crystal, case, theory, remark, ⁶⁷Zn quadrupolar coupling constant C_Q [MHz], asymmetry parameter of the nuclear quadrupole interaction
a-InGaZnO4 (cooling rate 3 K/ps), "Zn atom (bonded to 4 O; 2.95 Å from the defect) at an O vacancy holding one H (charge +1; as H on metal; the missing O was bonded to 1 In, 1 Ga and 2 Zn; nearest metals Zn at 1.8 Å, In at 2.2 Å, Zn at 2.3 Å, Zn at 3.0 Å and Ga at 3.1 Å)", r2SCAN meta-GGA, such values missed their lab check; a learned potential made the glass, -18.4, 0.33